DFT results

Formula; System; Method; Remark; ΔEB(O 1s, initial state) with respect to the pristine-film O average [eV]; Initial-state O 1s core-level binding energy shift relative to the same atom in the defect-free structure [eV]
amorphous InGaZnO4 quenched at 3 K/ps; "O atom (bonded to 1 In, 1 Ga and 1 Zn; 3.18 Å from the defect) at an O vacancy holding one H (charge +1; as H on metal; the missing O was bonded to 3 In and 1 Zn; nearest metals In at 2.1 Å, In at 2.1 Å, In at 2.5 Å, Zn at 2.7 Å and Ga at 3.1 Å)"; DFT-r2SCAN; "not checked against measurements; a learned potential made the glass; without the cell's charged background, about 0.2 eV higher per unit of positive charge; with the core hole its sign may differ"; -0.14; 0.01